First-principles data

DFT-r2SCAN predicts that NaAsCO [R3m, no. 160] has a directionally averaged hole effective mass (harmonic mean) of 1.464 m0.
DFT-PBEsol predicts that ordered Cd₀.₅Zn₀.₅S [P4̄m2, no. 115] (on the lattice of CdZnSe2) has a directionally averaged hole effective mass (harmonic mean) of 0.271 m0.
DFT-PBEsol predicts that ordered In₀.₅Al₀.₅P [P4̄m2, no. 115] has a directionally averaged hole effective mass (harmonic mean) of 0.249 m0.
PBE+D3(BJ) predicts that tetragonal BaO₂ [I4/mmm, no. 139] (at 5 GPa) has a directionally averaged hole effective mass (harmonic mean) of 2.799 m0.
DFT (LDA) predicts that AgScSe₂ [P3̄m1, no. 164] (+0.75% biaxial strain in the (0001) plane) has a directionally averaged hole effective mass (harmonic mean) of 0.230 m0.
revPBE gives AlSc₂N₃ [I4/mmm, no. 139] (+3% uniaxial strain along [001]) a directionally averaged hole effective mass (harmonic mean) of 0.338 m0, a strain-induced change in total energy of 7.365 meV/atom and a σ (uniaxial, tension positive) of 7.014 GPa.
DFT-PBE gives HgBeS₂ [R3m, no. 160] (+1.2% uniaxial strain along [0001]) a directionally averaged hole effective mass (harmonic mean) of 0.357 m0.
DFT (LDA) gives GaBAsSb [R3m] a directionally averaged hole effective mass (harmonic mean) of 0.157 m0.
PBEsol+SOC predicts that AlYN₂ [P3m1, no. 156] (+1.5% biaxial strain in the (0001) plane) (remark: doubtful) has a directionally averaged hole effective mass (harmonic mean) of 2.610 m0.
DFT-r2SCAN gives RbICl₂ [R3̄m, no. 166] a directionally averaged hole effective mass (harmonic mean) of 1.352 m0.
DFT (LDA) predicts that GaAl₂P₂As [I4̄m2, no. 119] has a directionally averaged hole effective mass (harmonic mean) of 0.250 m0.
TASK gives ordered ZnS₀.₅Te₀.₅ [P4̄m2, no. 115] (+1.2% biaxial strain in the (001) plane) a directionally averaged hole effective mass (harmonic mean) of 0.332 m0.